First-principles data

- hydroxyl-covered monoclinic HfO2(-111) with OH densities of 2.3 nm⁻² (terminal) and 2.3 nm⁻² (bridging), surface O atom (bonded to 3 Hf, and to Sn of the adsorbate; 1.3 Å below the adsorbate-free surface's top heavy atom) beside the adsorbed product of the step O-Sn(NMe2)3* + H2O → O-Sn(NMe2)2(OH)* + HNMe2 (earlier: Sn(NMe2)4 binds at O-H and loses NMe2 as HNMe2), coverage 0.76 × 10¹⁴ cm⁻²: r²SCAN on r²SCAN+rVV10 geometries (remark: the product may have lower forms) Bader charge of O (ground state) -1.35 e, Bader charge of O (with the core hole, counting its charge) -0.83 e